DFT results

- amorphous HfO2 with 6.7 OH/nm², reaction [C8H17O3P]* + HfCl4 → Cl* + [C8H17O3P]HfCl3* at a full inhibitor layer of octylphosphonic acid (bound by OctPO3H2 + OH* → PC8H17O3* + H* + H2O; 5.0 per nm²), 1.19 nm² cell: rev-vdW-DF2//r²SCAN+rVV10 (remark: not checked against measurements; one patch of a glass that a learned potential made; the reference layer relaxed to a lower form) adsorbed-product state energy with respect to the isolated reactants 1.01 eV
- bare Mo(110) surface, reaction [C6H5N]H* + InCp → [C6H5N]In* + CpH (InCp = (cyclopentadienyl)indium) at a full inhibitor layer of aniline (bound by aniline → C6H6N* + ½ H2; 2.6 per nm²), 1.54 nm² cell: r²SCAN+rVV10 (remark: an unconfirmed saddle) net Bader charge of the reacting N atom at the TS -1.25 e, net Bader charge of the reacting H atom at the TS 0.29 e, net Bader charge of the reacting In atom at the TS 0.66 e, net Bader charge of the reacting C atom at the TS -0.17 e